First-principles data

intermediate in the aqueous cleavage of the Si-C bond of SiF3-CH=CH2 (a cluster model of a low-k film, as made or after a plasma) by acid hydrolysis with H3O⁺, 3 further explicit waters, etchant at 1 mol/L, associative path; at this point: adduct / B3LYP-D4/C-PCM / Si-C distance (bond to the leaving group): 1.848 Å / Si-O distance (new bond): 2.007 Å / angle between the new bond and the bond to the leaving group: 87 degrees
second transition state in the aqueous oxidation of the Si-C bond of Si(OSiH3)(OH)2-CH3 (a cluster model of a low-k organosilicate) by peracetic acid, 3 further explicit waters, etchant at 1 mol/L, multistep oxidation; at this point: C-O forms, Si-C breaks, O-O breaks and 3 H transfers / B3LYP-D4/C-PCM / Si-C distance (bond to the leaving group): 2.037 Å / magnitude of the imaginary frequency: 520 cm-1
transition state of the gas-phase reaction Ru(cyclo[CHCHCHCHN])(EtCp) + Si(OH)3(Si(OH)3) → Ru(cyclo[CHCHCHCHN])(Si(OH)3) + Si(OH)3(cyclo[C(CH2CH3)CHCHCHCH]), singlet path, step 2 of 2; second reactant: a molecular model of an oxygen vacancy, which is an Si-Si bond; surface modeled: silica / ωB97X-D3(BJ) / Si-C distance (bond that the reaction forms): 1.96 Å / Si-C Mayer bond order (bond that the reaction forms): 0.81
intermediate in the aqueous oxidation of the Si-C bond of SiF3-CH2SiH3 (a cluster model of SiC or SiCO) by H2O2, 3 further explicit waters, etchant at 1 mol/L, multistep oxidation; at this point: adduct / B3LYP-D4/C-PCM / Si-C distance (bond to the leaving group): 1.865 Å / Si-O distance (new bond): 1.834 Å / angle between the new bond and the bond to the leaving group: 88 degrees
first transition state in the aqueous cleavage of the Si-C bond of Si(OH)F2-CH2SiH3 (a cluster model of SiC or SiCO) by H3PO4, 3 further explicit waters, etchant at 1 mol/L, associative path; at this point: Si-O forms / B3LYP-D4/C-PCM / Si-C distance (bond to the leaving group): 1.848 Å / magnitude of the imaginary frequency: 89 cm-1 / Si-O distance (forming bond): 2.194 Å / angle between the forming bond and the bond to the leaving group: 84 degrees
reaction of Si(CH3)4 with HI to form SiI(CH3)3 and CH4 in the gas phase / ωB97X-D3(BJ) / Si-C distance (reacting bond in the first reactant): 1.88 Å / Si-C Mayer bond order (reacting bond in the first reactant): 1.12 / Hirshfeld charge on the Si in the first reactant: 0.39 e / H-I distance (reacting bond in the second reactant): 1.61 Å / H-I Mayer bond order (reacting bond in the second reactant): 0.99
second transition state in the aqueous cleavage of the Si-C bond of SiF3-CH2F (a cluster model of a low-k film, as made or after a plasma) by acid hydrolysis with H3O⁺, 3 further explicit waters, etchant at 1 mol/L, associative path; at this point: 2 H transfers / B3LYP-D4/C-PCM / Si-C distance (bond to the leaving group): 1.883 Å / magnitude of the imaginary frequency: 74 cm-1
transition state of the gas-phase ligand exchange Pt(CH3)2(cod) + SiH2Cl2 → PtH(CH3)(cod) + SiHCl2CH3, singlet path, step 1 of 2; cod: 1,5-cyclooctadiene / ωB97X-D3(BJ) / Si-C distance (bond that the reaction forms): 3.00 Å / Si-C Mayer bond order (bond that the reaction forms): 0.07
first transition state in the aqueous cleavage of the Si-C bond of Si(OH)F2-CH2SiH3 (a cluster model of SiC or SiCO) by HF with H3O⁺, 3 further explicit waters, etchant at 1 mol/L, its parts already together, associative path; at this point: Si-F forms and H transfer / B3LYP-D4/C-PCM / Si-C distance (bond to the leaving group): 1.835 Å / magnitude of the imaginary frequency: 206 cm-1 / Si-F distance (forming bond): 2.291 Å / angle between the forming bond and the bond to the leaving group: 83 degrees
second transition state in the aqueous cleavage of the Si-C bond of Si(OH)3-CF3 (a cluster model of a low-k film, as made or after a plasma) by water, 3 further explicit waters, in pure water, associative path; at this point: Si-C breaks and 2 H transfers / B3LYP-D4/C-PCM / Si-C distance (bond to the leaving group): 2.929 Å / magnitude of the imaginary frequency: 132 cm-1
ligand redistribution SiBr4(g) + Al(C2H5)3(g) → SiBr3CH2CH3(g) + Al(C2H5)2Br(g) / ωB97X-D3(BJ) / Si-C distance (new bond in the first product): 1.85 Å / Si-C Mayer bond order (new bond in the first product): 1.14 / Hirshfeld charge on the Si in the first product: 0.30 e / Al-Br distance (new bond in the second product): 2.27 Å / Al-Br Mayer bond order (new bond in the second product): 1.12 / Hirshfeld charge on the Al in the second product: 0.54 e
intermediate in the aqueous cleavage of the Si-C bond of SiH-CH2 at a corner of the cage Si4(CH2)6, whose other corners bear H (a cluster model of SiC) by F⁻, 3 further explicit waters, etchant at 1 mol/L, associative path; at this point: adduct / B3LYP-D4/C-PCM / Si-C distance (bond to the leaving group): 1.996 Å / Si-F distance (new bond): 1.928 Å / angle between the new bond and the bond to the leaving group: 171 degrees